harmonic transition-state theory on r2SCAN+rVV10//rev-vdW-DF2 predicts that ZrF₄* + AlCl₃* → AlCl₃F* + ZrF₃* on the Al-terminated (110) surface of D0₂₃ ZrAl₃ (remark: the same calculation in rev-vdW-DF2 missed its lab check on barriers) has a log10(k_f/s⁻¹) at 200 °C, per site at unit coverages of -0.2, a log10(k_f/s⁻¹) at 300 °C, per site at unit coverages of 2.2, a log10(k_f/s⁻¹) at 400 °C, per site at unit coverages of 3.8 and a 300 °C reverse rate constant per site at unit coverages, log10(k/s⁻¹) of 10.2.